Crystal	Symmetry	System	Theory	Result
SiSe2	No. 205	same cell size and shape as SiS2	DFT-PBEsol	density of states within about 0.4 eV of the Fermi level 0.260 states/eV per atom
RuIrO4	P-421m	+3% biaxial strain in the (110) plane, other dimensions held	DFT-PBEsol	density of states within about 0.4 eV of the Fermi level 0.528 states/eV per atom; energy relative to the unstrained cell 41.68 meV/atom; mean in-plane stress, positive in tension 20.15 GPa